substitutional Ta on the Mo site at the (112)[1-10] symmetric tilt grain boundary of C11b MoSi2 (areal solute density 1.22 atoms/nm²) was studied in LAK + Landauer transport (remark: the same calculation in r2SCAN missed its lab check on pure metals' clean boundaries; may not be converged; sensitive to the cell, as the crystal has few channels), where its segregation-induced change in GB specific resistance equals 8.5 fΩ m², its areal resistance equals 24.9 fΩ m², its average reflection probability R equals 74.3 % and its Landauer conductance per unit cross-sectional area equals 0.02983 ×10¹⁵ S/m².